Crystal & Space group & Theory & net magnetization [μ_B/atom] \\
\hline
monoclinic hafnium(IV) oxide & P2$_{1}$/c, no. 14 & PBEsol & 0.00 \\
rubidium stannate (Rb$_{2}$SnO$_{3}$) & Cmc2$_{1}$, no. 36 & PBE & 0.00 \\